Task: estimate the r²SCAN+D4 result for Bi₂O₆TiZn [I4mm].
Answer: E_form -2.00 eV/atom

Task: estimate the r²SCAN result for Li₂MoO₄ [Pnma].
Answer: E_form -2.29 eV/atom
Measurements on Li2MoO4 (R-3) find a formation enthalpy of -363.36 kcal/mol, or -2.251 eV/atom (298 K).

Q: What does r²SCAN give for Ca2PbZr3N4 [R-3m]?
A: The E_form is -1.54 eV/atom.

Q: What does r²SCAN give for CdPd₂Y₂ [P4/mbm]?
A: The E_form is -0.82 eV/atom.

Task: estimate the r²SCAN+rVV10 result for Cd₂Cs₂O₃ [P2₁/m].
Answer: E_form -1.29 eV/atom

Q: What does r²SCAN give for GaHfSb [I4/mmm]?
A: The E_form is -0.40 eV/atom.

Task: estimate the r²SCAN result for Hf₂Pd [I4/mmm].
Answer: E_form -0.52 eV/atom

Q: What does r²SCAN give for HfTi₂ [P6/mmm]?
A: The E_form is -0.02 eV/atom.